Calculated properties

Task: estimate the r²SCAN+rVV10 shifted to the HSE06 gap result for RbAg2BiBr6 (No. 146).
Answer: lowest photon energy with direct absorption coefficient α_dir ≥ 1 μm⁻¹ 3.50 eV, calculated onset energy in excess of the band gap Eg 0.35 eV, lowest photon energy with direct absorption coefficient α_dir ≥ 10 μm⁻¹ 3.82 eV, 589 nm absorption coefficient due to k-conserving transitions 0.00 per μm and maximum theoretical PV efficiency for a 0.5-micrometer-thick absorber (direct absorption only) 1.6 %

Task: estimate the r²SCAN+rVV10 result for TlPbO2Br (P21/m).
Answer: occupation n_6p per Pb atom 1.1, lead 6p band centre (filled states only, valence band top at zero) -2.46 eV, occupation n_4p per Br atom 5.3, bromine 4p band centre (filled states only, valence band top at zero) -2.14 eV, occupation n_2p per O atom 4.9 and oxygen 2p band centre (filled states only, valence band top at zero) -2.43 eV

Q: What does r²SCAN give for B2 ScRu (Pm-3m)?
A: The DOS at EF is 0.76 per eV per atom.

Task: estimate the r²SCAN result for Zr4Zn2N (Fd-3m).
Answer: E_f -0.79 eV/atom

Task: estimate the r²SCAN+U result for RbVOF3 (No. 55).
Answer: average Bader volume of Rb 25.9 Å3, average Bader volume of V 7.3 Å3, average Bader volume of O 18.9 Å3 and average Bader volume of F 14.3 Å3

Q: What does r²SCAN+rVV10 shifted to the HSE06 gap give for Rb2Mg5As4 (Cmcm)?
A: The static index of refraction (electronic only) is 2.70, the optical permittivity ε_opt is 7.26, the index of refraction n for 589 nm light is 3.10, the long-wavelength birefringence is 0.037, the double refraction for 589 nm light is 0.056 and the lowest photon energy with direct absorption coefficient α_dir ≥ 1 μm⁻¹ is 2.17 eV.

Task: estimate the r²SCAN result for Y3Ni8Zn (No. 160).
Answer: ε2 at 3 eV excluding the intraband (Drude) term 13 and ε2 at 5 eV excluding the intraband (Drude) term 8.3

Task: estimate the r²SCAN result for MgGa3Al2 (No. 65).
Answer: EFG tensor eigenvalue Vzz for Mg -0.14 ×10²¹ V/m², EFG asymmetry (Mg) 0.92, magnitude of CQ(Mg) 0.687 MHz, highest ν_NQR(Mg) 0.184 MHz, EFG tensor eigenvalue Vzz for Al -0.29 ×10²¹ V/m² and EFG asymmetry (Al) 0.97

Q: What does r²SCAN give for Zr2TaAlB8 (No. 191)?
A: The Bader partial charge averaged over Zr sites is 1.57 e, the Bader partial charge averaged over Ta sites is 1.57 e, the Bader partial charge averaged over Al sites is 2.35 e and the Bader partial charge averaged over B sites is -0.88 e.

Q: What does r²SCAN+rVV10 give for K2CdSb2 (No. 12)?
A: The occupation n_5p per Sb atom is 4.2 and the centre of gravity of the occupied Sb 5p states with respect to the Fermi energy is -2.34 eV.

Q: What does r²SCAN+rVV10 give for La2BiS (No. 166)?
A: The plasma energy ħω_p is 3.19 eV, the root-mean-square Fermi velocity is 4.78 ×10⁵ m/s, the product of resistivity and mean free path is 23.8 ×10⁻¹⁶ Ω m², the smallest intraband plasma frequency is 3.12 eV, the plasma frequency along the direction where it is highest is 3.23 eV and the figure of merit ρλ along the optimal transport axis is 23.5 ×10⁻¹⁶ Ω m².

Task: estimate the r²SCAN+SOC result for K2NaLaF6 (No. 14).
Answer: valence-band spin splitting Δv 0.00 meV, valence-band spin-splitting strength αv 0.00 eV Å, SOC-induced conduction-band spin splitting 0.00 meV and conduction-band spin-splitting constant α 0.00 eV Å

Q: What does r²SCAN give for K3ScU2O9 (No. 164)?
A: The average Bader volume of K is 17.5 Å3, the average Bader volume of Sc is 8.6 Å3, the average Bader volume of U is 14.1 Å3 and the average Bader volume of O is 14.7 Å3.

Task: estimate the r²SCAN result for BaZnPb (P63/mmc).
Answer: closest Zn–Pb contact distance 2.77 Å and closest Ba–Zn contact distance 3.72 Å

Task: estimate the r²SCAN+U shifted to the HSE06 gap result for Li3FeO2F2 (No. 13).
Answer: static index of refraction (electronic only) 1.74, optical permittivity ε_opt 3.03, index of refraction n for 589 nm light 1.78, long-wavelength birefringence 0.126, double refraction for 589 nm light 0.151 and V-number 24

Task: estimate the r²SCAN result for Cs2CO3 (No. 62).
Answer: occupation n_5p per Cs atom 5.9, cesium 5p band centre (filled states only, valence band top at zero) -7.48 eV, occupation n_2p per C atom 1.4, carbon 2p band centre (filled states only, valence band top at zero) -5.50 eV, occupation n_2p per O atom 4.9 and oxygen 2p band centre (filled states only, valence band top at zero) -2.76 eV